DFT results

A 2D form of SSeZr (biaxially strained in plane by +1%) was studied in r²SCAN, where its hole mass (harmonic mean over directions) equals 0.227 m_e.
Within PBE+D3(BJ), trigonal S4SnV in P-3m1 (+0.5% uniaxial deformation along [1-100]) is found to have a density of states within about 0.2 eV of the Fermi level of 0.313 states/eV per atom, a spin polarisation near the Fermi level of 90.17 %, a largest spin moment on one atom of 1.093 μB, an energy relative to the unstrained cell of 0.171 meV/atom and a uniaxial stress, positive in tension of 0.577 GPa.